Calculated properties

At the DFT-PBE level, the Vac_S^0 defect (site 3 of 3) in CdZn3S3Se in Cm, monoclinic (biaxially strained by +1.6% in the (001) plane (ordered-cell indices), supercell of 32 atoms, chemical potentials of the pure elements) shows a formation energy of 3.08 eV. According to PET-MAD-S 1.6 (machine-learned potential), the S_Ta^0 defect in TaWS4 in P-3m1, trigonal (supercell size: 36 atoms, reference: pure elements) (remark: doubtful: it includes the strain energy of another functional's geometry) has a formation energy of 5.78 eV. According to DFT-r2SCAN, the Li_Si^0 defect in LiRh2Si2 in P4/mbm, tetragonal (supercell size: 30 atoms, reference: pure elements) has a formation energy of -0.17 eV. At the PET-OMat-S (machine-learned potential) level, the Vac_Nb^0 defect in Nb6BiSb in Pm-3, cubic (supercell size: 32 atoms, reference: pure elements) shows a formation energy of 1.77 eV. At the PET-OMat-S+D3(BJ) (machine-learned potential) level, the Vac_Bi^0 defect (next to 6 S) in Bi2Sb2S3Te3 in Cm, monoclinic (supercell size: 30 atoms, reference: pure elements) shows a formation energy of 2.33 eV. At the PBE+D3 level, a neutral Ga-on-Te antisite (site 1 of 2) in Ga4Te2SeS in P3m1 (32-atom cell, from the pure elements) (remark: doubtful: it includes the strain energy of another functional's geometry) shows a formation energy of 1.93 eV. According to SevenNet-l3i5 (machine-learned potential), the H_i^0 defect in BaMg4Si3 in P4/mmm, tetragonal (supercell size: 32 atoms, reference: pure elements) has a formation energy of 0.83 eV. According to SevenNet-l3i5+D3(BJ) (machine-learned potential), a neutral Te interstitial in Cd2SeTe in P-4m2 (32-atom cell, from the pure elements) has a formation energy of 1.24 eV. At the PBEsol+D3(BJ) level, the Vac_Na^0 defect (next to 4 Bi and 4 Na) in cubic sodium bismuthide (32-atom simulation cell, Bi-rich chemical potentials) (remark: doubtful: it includes the strain energy of another functional's geometry) shows a formation energy of 0.45 eV. According to PET-OMat-S (machine-learned potential), a neutral H interstitial in TiH in Fm-3m (54-atom cell, H-rich) has a formation energy of -0.22 eV. At the r2SCAN+rVV10 level, a neutral F interstitial in Ta2F in Fmmm (36-atom cell, Ta-rich) (remark: doubtful: it includes the strain energy of another functional's geometry) shows a formation energy of -0.99 eV. At the rev-vdW-DF2 level, the Vac_Si^0 defect (site 9 of 11) in Ge3Si11 in R3m, rhombohedral (42-atom simulation cell, Si-rich chemical potentials) (remark: doubtful: it includes the strain energy of another functional's geometry) shows a formation energy of 2.38 eV. At the DFT (LDA) level, a neutral Li interstitial in WO3 in Pm-3m (32-atom cell, W-rich) (remark: doubtful: it includes the strain energy of another functional's geometry) shows a formation energy of -3.54 eV. At the DFT-PBEsol level, the Vac_C^0 defect in C (carbon) in I41/amd, tetragonal (biaxially strained by -1% in the (001) plane, supercell of 32 atoms, pure-element chemical potentials) shows a formation energy of 6.62 eV. When C (graphite, P63/mmc) is measured, the vacancy formation energy is 7 eV (for C). At the rev-vdW-DF2 level, the Vac_Zr^0 defect in ZrCl3 (zirconium trichloride) in P63/mcm, hexagonal (24-atom simulation cell, Cl-rich chemical potentials) shows a formation energy of -6.52 eV. At the DFT-PBE level, a neutral In-on-As antisite (site 1 of 2) in In5P2As2Sb in Cm (30-atom cell, from the pure elements) (remark: doubtful: it includes the strain energy of another functional's geometry) shows a formation energy of 2.41 eV. At the DFT-PBEsol level, the Ge_C^0 defect (site 2 of 2) in Si4C3Ge in Amm2, orthorhombic (supercell size: 32 atoms, reference: pure elements) shows a formation energy of 1.20 eV. At the PBE+D3 level, a neutral Al vacancy (site 1 of 3) in In2Al3As5 in Cm (30-atom cell, from the pure elements) (remark: doubtful: it includes the strain energy of another functional's geometry) shows a formation energy of 2.69 eV. At the r2SCAN+rVV10 level, a neutral Hf interstitial in HfZrSnS6 in P3m1 (36-atom cell, from the pure elements) (remark: doubtful: it includes the strain energy of another functional's geometry) shows a formation energy of -1.89 eV. At the MACE-MPA-0 (machine-learned potential) level, the O_i^0 defect in B1 barium sulfide (32-atom simulation cell, S-rich chemical potentials) shows a formation energy of -1.24 eV. According to DFT-PBEsol, the Si_i^0 defect in SnGe4Si7 in P1, triclinic (supercell size: 24 atoms, reference: pure elements) (remark: doubtful: it includes the strain energy of another functional's geometry) has a formation energy of 3.06 eV. According to PET-OMat-S (machine-learned potential), the Vac_C^0 defect in Si5C3 in P-43m, cubic (32-atom simulation cell, C-rich chemical potentials) has a formation energy of -0.20 eV. At the DFT-PBE level, the Cu_i^0 defect in Cd4S3Se in P3m1, trigonal (supercell size: 32 atoms, reference: pure elements) (remark: doubtful: it includes the strain energy of another functional's geometry) shows a formation energy of 2.00 eV. At the DFT-PBE level, the H_i^0 defect in Si (silicon) in I41/amd, tetragonal (biaxially strained by +1% in the (001) plane, supercell of 32 atoms, pure-element chemical potentials) shows a formation energy of 1.44 eV. According to DFT-r2SCAN, the Vac_O^0 defect (site 3 of 8) in HfZrTi2O8 in Pm, monoclinic (supercell size: 24 atoms, reference: pure elements) (remark: doubtful: it includes the strain energy of another functional's geometry) has a formation energy of 6.09 eV. According to DFT (LDA), a neutral Zr-on-Ti antisite in ZrTiN2 in P4/mmm (32-atom cell, from the pure elements) has a formation energy of -0.24 eV. According to PBE+D3(BJ), the Vac_Ta^0 defect in TaMoS3Se in P3m1, trigonal (supercell size: 24 atoms, reference: pure elements) has a formation energy of 4.14 eV. According to DFT-r2SCAN, a neutral He interstitial in Si2C3 in I-4m2 (50-atom cell, C-rich) has a formation energy of 3.40 eV. According to DFT-PBEsol, the C_N^0 defect in Zr3CN in R-3, rhombohedral (supercell size: 30 atoms, reference: pure elements) has a formation energy of 2.22 eV. According to DFT (LDA), the Vac_O^0 defect (next to 3 In and 1 Zn) in InScZnO4 in R3m, rhombohedral (supercell size: 28 atoms, reference: pure elements) has a formation energy of 4.69 eV. At the DFT-r2SCAN level, the Ga_Al^0 defect in InGaAlAs3 in P3m1, trigonal (supercell size: 24 atoms, reference: pure elements) (remark: doubtful: it includes the strain energy of another functional's geometry) shows a formation energy of 0.37 eV. At the DFT-PBE level, the N_P^0 defect in Ga4PN3 in P-43m, cubic (supercell size: 64 atoms, reference: pure elements) (remark: doubtful: it includes the strain energy of another functional's geometry) shows a formation energy of -2.09 eV.